Computed values

crystal	space group	theory	result
ZnMnCrS4	Imma	r²SCAN	mean atoms-in-molecules (AIM) basin volume for Zn 13.4 Å3; mean atoms-in-molecules (AIM) basin volume for Mn 10.0 Å3; mean atoms-in-molecules (AIM) basin volume for Cr 9.6 Å3; mean atoms-in-molecules (AIM) basin volume for S 23.5 Å3
Ti4Ru5Ge	P4/mmm, tetragonal	r²SCAN	reflectivity for light of wavelength 450 nm 61 %; reflectivity for light of wavelength 550 nm 57 %; reflectivity for light of wavelength 633 nm 58 %; reflectivity for light of wavelength 650 nm 57 %
Ba2Pd5Ga4	Fmmm, orthorhombic	r²SCAN	bare intraband plasma frequency ħω_p 2.60 eV; minimum unscreened plasma energy over polarizations 2.29 eV; lowest plasmon frequency 11.06 eV; plasmonic figure of merit −ε′/ε″ at 633 nm 0.59; solar absorptance of an opaque sample 40 %; daylight transmittance of a 10 nm film 43 %
manaksite (KNaMnSi4O10)	-	r2SCAN+U	mean Bader effective charge Q_B of K 0.89 e; mean Bader effective charge Q_B of Na 0.90 e; mean Bader effective charge Q_B of Mn 1.56 e; mean Bader effective charge Q_B of Si 3.33 e; mean Bader effective charge Q_B of O -1.67 e